Simulation summary

low-density a-InGaZnO4 (ρ = 5.24 g/cm³), O atom (bonded to 2 In and 2 Zn; to 2 In and 1 Zn without the defect; 3.00 Å from the defect) at an O vacancy holding two H (charge 0; as two H on metals; the missing O was bonded to 2 Ga and 2 Zn; nearest metals Ga at 1.8 Å, Zn at 2.1 Å, Ga at 2.7 Å, Zn at 2.7 Å and Zn at 3.6 Å) by LAK on r2SCAN geometries (remark: such values missed their lab check; a learned potential made the glass; includes a lasting rearrangement of the glass) -> oxygen-17 quadrupolar coupling C_Q 2.39 MHz